Calculated properties

| compound | symmetry | functional | formation energy from the elements [eV per atom] |
|---|---|---|---|
| GdBCO | No. 47 | r2SCAN | -2.0 |
| Al4Au2Sr3 | No. 12 | r2SCAN | -0.5 |
| TlSrSBr | R3m | r2SCAN+rVV10 | -1.7 |
| Rh3MnHf4 | No. 123 | r2SCAN | -0.7 |
| CrCu4S4 | No. 121 | r2SCAN | -0.4 |
| IrRh14Mg | No. 123 | r2SCAN | -0.1 |
| SnUK2Te4 | No. 10 | r2SCAN+rVV10 | -1.0 |
| CoCrTi2 | No. 123 | r2SCAN | -0.2 |
| MnSi2 | I4/mmm | r2SCAN | -0.2 |
| AgAsS2 | No. 14 | r2SCAN+rVV10 | -0.1 |
| YNpO4(OH)2 | P-1 | r2SCAN | -2.5 |
| Np2HgI6 | No. 162 | r2SCAN+rVV10 | -1.1 |
| Ni2MnV | No. 123 | r2SCAN | -0.3 |
| RhNi2Mo | No. 25 | r2SCAN | -0.1 |
| PdRaO3 | No. 194 | r2SCAN | -1.6 |
| Tb3Ni6Al2 | Im-3m | r2SCAN | -0.5 |